DFT results

PBEsol (partly with r2SCAN force constants) + T-matrix and Boltzmann transport run on diamond-cubic Ge, Y at a substitutional site, charge state -1, off-center Y, free-carrier scattering neglected, defect concentration 1×10²⁰ cm⁻³ (remark: the same calculation in r2SCAN missed its lab check on dopants that give free carriers; from a small supercell, whose images affect the defect strongly; the host's gap nearly or wholly closes in this functional; rough, as an atom is too loosely held to be harmonic; rough, as it relaxed to another structure than r2SCAN's; that move may be an artifact of one k-point; rough, as its distortion may be an artifact of one k-point) finished: lattice thermal conductivity at 200 K = 20.5 W/(m K), lattice thermal conductivity at 400 K = 13.3 W/(m K), lattice thermal conductivity at 600 K = 10.0 W/(m K)
HISS run on N_O defect in melt-quenched amorphous InGaZnO4 (quench rate: 3 K/ps), O site, original bond lengths Ga–O 1.85 Å, Zn–O 1.97 and 2.14 Å, In–O 2.21 Å, EF at the CBM, referenced to ½N2 and ½O2 (remark: a learned potential made the glass; not checked against measurements, and a related check on crystals missed; a single hole may be bound too weakly; one site in one model) finished: formation energy (charge 0) = 4.82 eV